Within optB88-vdW//r2SCAN+rVV10, tricarbonyl(trimethylenemethane)ruthenium adsorbed on a full inhibitor layer of 1,3-diisopropylimidazol-2-ylidene (bound by IiPr → C9H15N2* + ½ H2; 1.9 per nm²), less one molecule per cell, on bare Ru(0001) slab (1.57 nm² of surface per supercell) (remark: not checked against measurements) is found to have a molecular adsorption energy (negative if bound) of -3.16 eV.
Within ωB97M-V//r2SCAN+rVV10, the reaction Ru(PhEt)(Et-chd) → Ru(PhEt)* + Et-chd (with further changes of bonds; Ru(PhEt)(Et-chd) = (1-ethyl-1,4-cyclohexadiene)(ethylbenzene)ruthenium) on (101) face of α-cristobalite (SiO2) bearing 4.9 single silanol groups per square nanometer (1.63 nm² of surface per supercell) (remark: r2SCAN+rVV10 missed its lab check on barriers; a lower path may exist; other bonds change too; the saddle covers only part of the step; the saddle may be that of another motion) is found to have an activation barrier (from the adsorbed state) of 1.85 eV and a transition-state energy (relative to the separated reactants) of 0.76 eV.
Within transition-state theory on optB88-vdW//r2SCAN+rVV10, the reaction Ru(C6H6)(chd·H)* + H2 → RuH(C6H6)* + chd·H2 on amorphous WO3 with 4.1 OH per nm² (a model of tungsten's native oxide), carrying the product of O-H* + Ru(C6H6)(chd) → O-Ru(C6H6)(chd·H)* (supercell area 1.46 nm², p_gas = 10 Pa) (remark: not checked against measurements; a lower path may exist; one patch of a glass that a learned potential made; other bonds change too; with estimated vibrations) is found to have a log10 of the net rate per site in s⁻¹, ignoring competing reactions (150 °C) of -2.2, a log10 of the net rate per site in s⁻¹, ignoring competing reactions (250 °C) of -1.0, a log10 of the net rate per site in s⁻¹, ignoring competing reactions (350 °C) of -0.1 and a log10 of the net rate per site in s⁻¹, ignoring competing reactions (450 °C) of 0.6.
Tetrakis(dimethylamido)hafnium adsorbed on a full inhibitor layer of butanoic acid (bound by nPrCOOH + OH* → C4H7O2* + H2O; 5.0 per nm²) on amorphous HfO2 with 6.7 OH per nm² (1.19 nm² cell) was studied in r2SCAN+rVV10 (remark: not checked against measurements; one patch of a glass that a learned potential made), where its molecular adsorption energy (negative if bound) equals -0.70 eV.
The reaction [C4H12O3Si]* + Mo(CO)6 → [C4H12O3Si]Mo(CO)5* + CO at a full inhibitor layer of butyltrihydroxysilane (bound by Si(nBu)(OH)3 → SiC4H11O3* + ½ H2; 5.2 per nm²), less one molecule per cell, on bare Mo(110) slab (supercell area 1.54 nm², p_gas = 10 Pa) was studied in transition-state theory on optB88-vdW//r2SCAN+rVV10 (remark: not checked against measurements; from a constrained structure, not a true saddle; the final products' energy is unknown; the reference layer relaxed to a lower form; with estimated vibrations), where its log10 of the net rate per site in s⁻¹, ignoring competing reactions (150 °C) equals -53.2, its log10 of the net rate per site in s⁻¹, ignoring competing reactions (250 °C) equals -43.7 and its log10 of the net rate per site in s⁻¹, ignoring competing reactions (350 °C) equals -37.2.
Within transition-state theory on optB88-vdW//r2SCAN+rVV10, the reaction O-H* + Mo(NtBu)2(NMe2)2 → O-Mo(NtBu)2(NMe2)* + HNMe2 (Mo(NtBu)2(NMe2)2 = bis(tert-butylimido)bis(dimethylamido)molybdenum) on Co native oxide surface model: wurtzite CoO(0001), 5.7 OH/nm², all bridging (supercell area 1.40 nm², p_gas = 10 Pa) (remark: r2SCAN+rVV10 missed its lab check on sticking probabilities; this method nearly closes the oxide's gap) is found to have a log10 of the net rate per site in s⁻¹, ignoring competing reactions (150 °C) of 4.2, a log10 of the net rate per site in s⁻¹, ignoring competing reactions (250 °C) of 4.1, a log10 of the net rate per site in s⁻¹, ignoring competing reactions (350 °C) of 4.1 and a log10 of the net rate per site in s⁻¹, ignoring competing reactions (450 °C) of 3.9.
The reaction Al(iBu)3 → Al(iBu)2* + iBu* (Al(iBu)3 = triisobutylaluminium) on bare Cu(111) slab (1.48 nm² of surface per supercell) was studied in RPBE//r2SCAN+rVV10 (remark: r2SCAN+rVV10 missed its lab check on barriers), where its activation barrier (from the adsorbed state) equals 0.18 eV and its transition-state energy (relative to the separated reactants) equals 1.22 eV.
Within rev-vdW-DF2//r2SCAN+rVV10, bis(ethylcyclopentadienyl)ruthenium adsorbed on a full inhibitor layer of butanethiol (bound by BuSH → C4H9S* + H*; 4.4 per nm²) on bare Pnma-NiSi(010) (b < a, c) (1.13 nm² of surface per supercell) (remark: not checked against measurements; the slab has a lower form) is found to have a molecular adsorption energy (negative if bound) of -0.70 eV.
The reaction [CH3O]* + Ru(tmm)(CO)3 → [CH3O]Ru(tmm)(CO)2* + CO (Ru(tmm)(CO)3 = tricarbonyl(trimethylenemethane)ruthenium) at a full inhibitor layer of trimethoxy(phenyl)silane (bound by SiPh(OMe)3 → SiC8H11O2* + CH3O*; 1.1 per nm²) on clean TiN(100) surface (supercell area 1.78 nm², p_gas = 10 Pa) was studied in transition-state theory on rev-vdW-DF2//r2SCAN+rVV10 (remark: not checked against measurements; with estimated vibrations), where its Arrhenius activation energy of desorption of the gaseous product (250 °C) equals 0.60 eV and its log10 of the rate constant of desorption of the gaseous product in s⁻¹ (250 °C) equals 10.3.
The reaction O-H* + RuCp2 → O-Ru(C5H5)* + CpH (RuCp2 = bis(cyclopentadienyl)ruthenium) on hydroxylated rutile SnO2(110), with 4.7 terminal OH and 4.7 bridging OH per nm² (1.29 nm² cell, gas at 10 Pa) was studied in transition-state theory on rev-vdW-DF2//r2SCAN+rVV10 (remark: this method missed its lab check on sticking probabilities; other bonds change too; sensitive to the slab's thickness), where its log10 of the reverse rate constant in s⁻¹ (250 °C) equals 9.3 and its log10 of the reaction probability per collision (250 °C) equals -17.1.
Within r2SCAN+rVV10, the reaction MoOCl4 → MoCl4* + O* on bare TiC(100) (1.21 nm² cell) is found to have a Bader charge of the reacting Ti atom at the transition state of 1.79 e, a Bader charge of the reacting Mo atom at the transition state of 1.93 e and a Bader charge of the reacting O atom at the transition state of -0.92 e.
Within transition-state theory on optB88-vdW//r2SCAN+rVV10, the reaction Mo(CO)3(cht·H)* + H2 → Mo(CO)2(cht·H)(H2)* + CO on amorphous TiO2 with 4.1 OH per nm², carrying the product of O-H* + Mo(cht)(CO)3 → O-Mo(CO)3(cht·H)* (1.46 nm² cell, gas at 10 Pa) (remark: not checked against measurements; a lower path may exist; one patch of a glass that a learned potential made; the ligand could probably leave far faster unaided) is found to have a Arrhenius activation energy of the reaction from the adsorbed state (250 °C) of 0.90 eV, a log10 of the rate constant of the reaction from the adsorbed state in s⁻¹ (250 °C) of 8.5 and a log10 of the reaction probability per collision (250 °C) of -9.9.